Computed values

crystal, symmetry, system, functional, remark, result
Sn₃Hg₃S₂Te₄, P4mm, using the Pb₃Sn₃S₂Te₄ cell parameters, PBEsol, -, density of states within about 0.4 eV of the Fermi level 0.403 states/eV per atom
Ni₂Mn, C2/m, -, r2SCAN, -, density of states within about 0.4 eV of the Fermi level 1.004 states/eV per atom; largest spin moment on one atom 3.628 μB
BiCu₂Ba₂As, P6̄m2, at 0.5 GPa, PBEsol, -, density of states within about 0.4 eV of the Fermi level 0.244 states/eV per atom
FeCo3Pd, P-1, +1.5% uniaxial strain along [010], MS-B86bl, -, density of states within about 0.4 eV of the Fermi level 0.790 states/eV per atom; spin polarisation near the Fermi level -63.74 %; largest spin moment on one atom 2.877 μB
C₈H₆N₂O₂Te₄, P1̄, -, EV93, -, density of states within about 0.4 eV of the Fermi level 0.095 states/eV per atom
Cu4S3, I41/amd, -, SOGGA, -, density of states within about 0.4 eV of the Fermi level 0.413 states/eV per atom
Ti2Ni2SiGe, P21/m, at 12 GPa, HSE06, "doubtful: the average over energy may be far from the value at the Fermi level itself, and can even change the other way", density of states within about 0.4 eV of the Fermi level 0.201 states/eV per atom
ordered Mo₀.₅W₀.₅Ir₃Ge₄, R3, at 8 GPa, r2SCAN, -, density of states within about 0.4 eV of the Fermi level 0.449 states/eV per atom